Computed values

DFT-LDA predicts that SnHgS2 (R3m) has a theoretical bandgap of 0.3 eV.